DFT results

When orthorhombic SrPtIn4 (No. 63) is calculated with r²SCAN, the share of sunlight that a flat surface absorbs is 31 %, the plasmonic quality −ε1/ε2 at 633 nm is 0.62, the reflectance at 633 nm is 69 %, the transmittance of daylight through a film 10 nm thick is 23 %, the contrast of the reflectance between polarisations at 633 nm is 4 points and the ratio of the second-greatest to the greatest of the three principal plasma energies is 0.84.

We ran r²SCAN on trigonal CaMg7B2 (No. 156) and found that its share of sunlight that a flat surface absorbs is 15 %, its plasmonic quality −ε1/ε2 at 633 nm is 2.27, its reflectance at 633 nm is 87 %, its transmittance of daylight through a film 10 nm thick is 28 % and its contrast of the reflectance between polarisations at 633 nm is 6 points.

We ran r2SCAN+rVV10 on hexagonal HfTaB4 (No. 191) and found that its share of sunlight that a flat surface absorbs is 34 %, its plasmonic quality −ε1/ε2 at 633 nm is 0.46, its reflectance at 633 nm is 61 % and its contrast of the reflectance between polarisations at 633 nm is 3 points.

When orthorhombic YPtZn (No. 62) is calculated with r2SCAN+rVV10, the share of sunlight that a flat surface absorbs is 40 %, the plasmonic quality −ε1/ε2 at 633 nm is 0.26, the reflectance at 633 nm is 55 %, the transmittance of daylight through a film 10 nm thick is 32 % and the contrast of the reflectance between polarisations at 633 nm is 21 points.

When orthorhombic SrPdIn4 (No. 63) is calculated with r²SCAN, the share of sunlight that a flat surface absorbs is 28 %, the plasmonic quality −ε1/ε2 at 300 nm is 0.75, the reflectance at 300 nm is 56 % and the transmittance of daylight through a film 10 nm thick is 24 %.

When Ca2Pd (Pnma) is calculated with r²SCAN, the share of sunlight that a flat surface absorbs is 38 %, the plasmonic quality −ε1/ε2 at 633 nm is 1.08, the reflectance at 633 nm is 67 % and the transmittance of daylight through a film 10 nm thick is 48 %.

When hexagonal Li5Pt3Sb3 (No. 194) is calculated with r²SCAN, the share of sunlight that a flat surface absorbs is 46 %, the plasmonic quality −ε1/ε2 at 633 nm is 0.38, the reflectance at 633 nm is 52 %, the transmittance of daylight through a film 10 nm thick is 47 %, the contrast of the reflectance between polarisations at 633 nm is 32 points and the ratio of the second-greatest to the greatest of the three principal plasma energies is 1.

When hexagonal BaZnGe (No. 194) is calculated with r2SCAN+rVV10, the share of sunlight that a flat surface absorbs is 57 %, the plasmonic quality −ε1/ε2 at 633 nm is 0.00 and the reflectance at 633 nm is 47 %.

We ran r²SCAN on rhombohedral ZnAl (No. 166) and found that its share of sunlight that a flat surface absorbs is 11 %, its plasmonic quality −ε1/ε2 at 633 nm is 2.13, its reflectance at 633 nm is 89 %, its transmittance of daylight through a film 10 nm thick is 9 %, its contrast of the reflectance between polarisations at 633 nm is 3 points and its ratio of the second-greatest to the greatest of the three principal plasma energies is 0.86.

We ran r²SCAN on tetragonal CaLuPd2 (No. 123) and found that its share of sunlight that a flat surface absorbs is 33 %, its plasmonic quality −ε1/ε2 at 633 nm is 1.45, its reflectance at 633 nm is 73 %, its transmittance of daylight through a film 10 nm thick is 52 %, its contrast of the reflectance between polarisations at 633 nm is 5 points and its mean ε2 of the transitions between bands from 800 to 2500 nm is 23.6.

We ran r2SCAN+rVV10 on hexagonal Ba2PtCuP2 (No. 187) and found that its share of sunlight that a flat surface absorbs is 58 %, its plasmonic quality −ε1/ε2 at 633 nm is 0.00 and its reflectance at 633 nm is 36 %.

When tetragonal ordered Hf2In2.5Al0.5 (No. 83) is calculated with r²SCAN, the share of sunlight that a flat surface absorbs is 45 %, the plasmonic quality −ε1/ε2 at 800 nm is 0.00, the reflectance at 800 nm is 52 % and the transmittance of daylight through a film 10 nm thick is 21 %.